First-principles data

CuCd2InSe4 [I-42m], (101) surface | r2SCAN+rVV10 | surface energy 0.56 J/m²